Simulation summary

Compound; Symmetry; System; Theory; Result
ordered Sc₀.₆Ga₀.₂Al₀.₂N; I4mm, #107; -; PET-MAD-S 1.6 (machine-learned potential); incompressibility 204 GPa
Al₃AsS₃Sc; Immm, #71; -; DFT-HSE06; "electronic DOS in a window of about ±0.4 eV centered on the Fermi energy 0.399 states/eV per atom; highest Gamma-point phonon wavenumber of the calculated cell 312.1 cm-1"
Pt3Ag; C2/m; -; r2SCAN+D3(BJ); electronic DOS in a window of about ±0.4 eV centered on the Fermi energy 1.021 states/eV per atom
O₄Sc₂Zn; R3m, #160; -; RS-DDH; calculated lowest direct bandgap 5.364 eV
AlLaO₈Ta₂; Cmmm, #65; -; DFT-PBEsol; "min. optical phonon freq. at Γ (imag. as negative) -211.1 cm-1; mean high-frequency relative permittivity 4.905; n_avg (long-wavelength limit, mean over directions) 2.215"
NaLiPbGeS4; I-4; -; DFT-HSE06; formation energy per atom -0.85 eV atom⁻¹
MnBi2; Pnnm; on the lattice of MnSb2; DFT-r2SCAN; "electronic DOS in a window of about ±0.2 eV centered on the Fermi energy 0.644 states/eV per atom; spin polarisation of the electronic states near the Fermi level -59.00 %; largest atomic spin magnetic moment 2.413 μ_B"
AlCaGaS₂Se₂; P2₁, #4; -; DFT-PBEsol; atomic volume 24.0 Å³ per atom
AgF₆Na; R3̄, #148; -; DFT-PBEsol; incompressibility 11 GPa
ordered CdS₀.₅Se₀.₅; P4̄m2, #115; -; HSE12; calculated bandgap energy 2.01 eV
D022 Ni₃V; -; -; SG4; "electronic DOS in a window of about ±0.2 eV centered on the Fermi energy 0.660 states/eV per atom; average Fermi velocity 2.729 10⁵ m/s"
Al₅CuTi; P4/mmm, #123; -; SCAN; atomic volume 15.5 Å³ per atom
Cl₅H₂In; P1, #1; with the lattice vectors of H₂GaCl₅; r2SCAN+D3(BJ); min. optical phonon freq. at Γ (imag. as negative) 52.52 cm-1
Al₃CuLa; I4mm, #107; -; optB88-vdW; min. optical phonon freq. at Γ (imag. as negative) 97.42 cm-1
CoCu; P6₃/mmc, #194; -; HSE12; atomic volume 11.8 Å³ per atom
ordered SrRu₂SiAs₀.₅P₀.₅; Amm2, #38; under uniaxial strain of -3% in the [010] direction; DFT-HSE06; calculated bandgap energy 0.00 eV